- V8N in C2/m, (001) surface: r²SCAN surface energy 2.84 J m⁻²
- In32RhS31 in P1: HSE calculated band gap E$_{g}$ 1.14 eV
- tin selenide (Sn$_{2}$Se$_{5}$) in P1: r2SCAN+rVV10 K$_{0}$ 29 GPa
- magnesium gold indium telluride (Mg$_{2}$AuInTe$_{4}$) in I-42m, (101) face: the study of adsorption in HSE06 (starting from r2SCAN+rVV10's structures) ΔE_S* (HSE06) 0.17 eV